Calculated properties

## lone Ir ad-atom on Ru(10-10)
transition-state theory on RPBE with PBEsol's prefactor results
remark: the same calculation in r2SCAN+rVV10 missed its lab check on barriers; the slab's magnetism may be an artefact
single-path hopping rate in the most favourable direction at 25 °C: 4300 s⁻¹
single-path hopping rate in the most favourable direction at 100 °C: 320000 s⁻¹
single-path hopping rate in the most favourable direction at 250 °C: 4.3e+07 s⁻¹
single-path hopping rate in the most favourable direction at 400 °C: 6.5e+08 s⁻¹